ScGeSe3 (space group Cmc2_1) was studied in r2SCAN+rVV10, where its ΔE_f equals -1.0 eV/atom.